Simulation summary

U3CdCs4O12 in Im-3m / DFT-r2SCAN / me*: 43.00 m_0